Computed values

LDA gives a neutral Hf vacancy (next to 4 S and 2 Se) in Hf3TiS2Se6 (C2/m) (36-atom cell, from the pure elements) (remark: doubtful: it includes the strain energy of another functional's geometry) a defect formation enthalpy ΔH_f of 7.53 eV. r²SCAN+SOC gives HfTi2C2N (I4mm) an average volume per atom of 10.8 A^3/atom.